{"formula": "HfO2", "sg": "Pca21", "case": "La on Hf's site next to Mg on Hf's site", "xc": "hybrid DFT (HSE06)", "remark": "the host may rearrange around Mg_Hf(0)", "association energy for La_Hf^{-} + Mg_Hf^{0} → (La_Hf–Mg_Hf)^{-} (> 0 is attractive) [eV]": 1.03}